Calculated properties

| compound | space group | functional | TO phonon at Γ [cm⁻¹] | experimental value |
|---|---|---|---|---|
| rock-salt NaF | Fm-3m | BLYP | 221 | zone-centre TO phonon 239 cm⁻¹ (rock-salt, neutron scattering) |